Within r2SCAN meta-GGA, TiV5Sb2 (P-4m2) (remark: metallic, and in good metals electrons carry most of the heat) is found to have a Wiedemann–Franz electronic thermal conductivity at room temperature of 7.6 W/(m·K), a bulk/shear modulus ratio of 2.49, a longitudinal wave speed c_L of 6.01 km/s, a transverse acoustic velocity of 3.08 km/s, a mean sound speed of 3.45 km/s, a θ_D of 414 K and a minimal lattice thermal conductivity (k_min) of 1.1 W/(m·K). Within r2SCAN+U, barium manganese technetium oxide (BaMnTcO6) (P312) is found to have a largest sphere-integrated spin magnetisation of 2.64 μ_B.